Simulation summary

formula; case; functional; remark; result
bare, unpassivated amorphous Al2O3; "Cl atom (in Cl3Ti; bonded to Ti, and to Al of the surface) of reacted TiCl4 (split into Cl3Ti (on Al and O) and Cl (on Al)), adsorbed at a surface density of 0.90 × 10¹⁴ per cm²"; r2SCAN+rVV10; "one small patch, and a learned potential made the glass; other products may be lower"; "Cl–Ti bond length 2.43 Å; Cl–Al bond length to the surface 2.26 Å; vertical distance above the highest heavy atom of the adsorbate-free surface 1.9 Å"
4H-carborundum; Cl incorporated on the C sublattice next to interstitial F, lowest-energy structure taken separately for each charge; DD-r2SCAN; not checked against measurements; "relaxation volume (charge state +1, electron reservoir at the VBM) 19.0 Å^3; V_rel (q = +1, E_F = CBM) 19.5 Å^3; ∂E^f/∂ε_biax, (001) plane, tensile ε > 0, q = +1, E_F = VBM -515 meV/%; lowest slope of formation energy vs. tensile strain among defect orientations, uniaxial stress along [100], charge +1, Fermi level at the valence band maximum -229 meV/%; formation energy change per unit tensile strain under [100] uniaxial stress, highest value over orientations, q = +1, E_F at the valence band maximum -182 meV/%"
clean AlAs(110); band of the antisymmetric C-H stretch of CH3 bonded to C (6 modes per cell) at the reacting site after the step AsH2C(CH3)3(g) → AsHC(CH3)3* + H* (at two bonded surface atoms (bare Al and bare As)), 1.4 nm² cell; GGA-PBEsol; "not checked against measurements; the product may have lower forms"; out-of-plane IR intensity per cell 37 km/mol
indium gallium oxide (amorphous, 1 In per 1 Ga); "Ga atom (bonded to 4 O; 3.37 Å from the defect) at an O vacancy holding two H (charge +2; as one H on metal and a hydroxyl; the missing O was bonded to 2 In and 1 Ga; nearest metals Ga at 1.9 Å, In at 2.3 Å, In at 2.3 Å, Ga at 3.6 Å and In at 3.7 Å)"; r²SCAN; "such values missed their lab check; a learned potential made the glass"; "⁷¹Ga C_Q 26.6 MHz; EFG tensor asymmetry 0.19"
gas-phase dissociation Ru(acac)2⁻ → Ru(acac) + acac⁻; acac: acetylacetonato; ωB97M-V//ωB97X-D3(BJ); "not checked against measurements; a ground state's spin is unsure"; ΔE_diss(0 K) 2.68 eV
interstitial Li inside the layer in free-standing monolayer 2H-MoSe2; -; r2SCAN+rVV10; "the same atoms are lower as another defect; such values missed their lab check"; "acceptor ionization energy (0/-) 1.32 eV; transition level ε(0/-) measured down from the CBM 0.25 eV; CTL (0/-1) w.r.t. vacuum -4.26 eV; transition level ε(-/2-) measured from the VBM 2.12 eV; transition level ε(-/2-) measured down from the CBM -0.55 eV; CTL (-1/-2) w.r.t. vacuum -3.46 eV"
aqueous-phase reaction between HF and Si(OH)3(NHSi(OH)3) producing Si(OH)3(NH2) and SiF(OH)3; 1 M undissociated species in pure water, implicit solvent only; ωB97M-V/C-PCM//B3LYP-D4; checked against only a few measurements; reaction Gibbs energy Δ_rG at 25 °C -75.8 kJ mol⁻¹
bare W(110); "reaction [C5H4N]* + Ru(tmm)(CO)3 → [C5H4N]Ru(tmm)(CO)2* + CO (Ru(tmm)(CO)3 = tricarbonyl(trimethylenemethane)ruthenium) at a full inhibitor layer of pyridine (bound by pyridine → C5H4N* + ½ H2; 4.7 per nm²), 1.48 nm² cell"; rev-vdW-DF2//r2SCAN+rVV10; "not checked against measurements; from a constrained structure, not a true saddle; other bonds change too"; "E_TS − E(separated reactants) 2.70 eV; energy barrier with respect to the adsorbed state 3.10 eV"
the reactant complex of the gas-phase oxidative addition Ru(dmbd)(CO)2 + SiH2Cl2 → Ru(SiH2Cl)(dmbd)Cl(CO)2; "singlet; dmbd: 2,3-dimethylbutadiene"; ωB97X-D3(BJ); -; "S − S(separated reactants) at 298 K and 1 bar -194.9 J/(mol K); Ru–H bond length (additional bond between the reactants) 1.63 Å; Mayer bond order of the additional Ru–H bond between the two reactants 0.57; sum of Hirshfeld charges on the atoms of the first reactant 0.23 e"
amorphous SiO2 with 4.1 OH/nm²; "reaction O-H* + Hf(NMe2)4 → O-Hf(NMe2)3* + HNMe2 (Hf(NMe2)4 = tetrakis(dimethylamido)hafnium) at a full inhibitor layer of trimethoxy(propyl)silane (bound by Si(nPr)(OMe)3 + H* → SiC5H13O2* + CH4O; 2.8 per nm²), 1.45 nm² supercell, gas pressure 10 Pa"; transition-state theory on optB88-vdW//r2SCAN+rVV10; "not checked against measurements; from a constrained structure, not a true saddle; one patch of a glass that a learned potential made; the slab has a lower form; with estimated vibrations"; "log10 of the net rate per site in s⁻¹ at 150 °C, ignoring competing reactions -24.9; log10 of the net rate per site in s⁻¹ at 250 °C, ignoring competing reactions -21.2; log10 of the net rate per site in s⁻¹ at 350 °C, ignoring competing reactions -18.6"
(10-10)-oriented wurtzite ZnO with 3.0 HCl/nm² adsorbed on a previously adsorbate-free surface; surface unit cell of 1.34 nm²; r2SCAN+rVV10; -; "energy of the slab's highest occupied electronic state, with the vacuum level at zero -6.66 eV; CBM of the slab vs. vacuum -5.33 eV"
Si-substituted ZrO2 (monoclinic, P21/c) with a Si cation fraction of 6.25%; in-plane lattice fixed to the polar phase's (111) plane at -1% biaxial strain, most stable orientation of this phase, one Zr30Si2O64 special quasirandom structure; HSE06 on r2SCAN+rVV10 geometries; "not checked against measurements; the monoclinic phase is strongly distorted"; "HOMO offset relative to the polar Pca2_1 film, with levels aligned at the anions -0.18 eV; ΔE_C relative to the polar Pca21 film (aligned at the anions) 0.11 eV"